DFT results

## monoclinic Rb₄HgSe₃ in Cc
r2SCAN meta-GGA results
electronic permittivity by r2SCAN: 3.92